DFT results

Formula & Space group & System & Method & low-frequency dielectric constant & measured \\
\hline
Si3N4 & Fd-3m & on the lattice of Ge3N4 & DFT-PBE & 19 & unstrained Si3N4 (amorphous): static permittivity = 7.2 (298 K) \\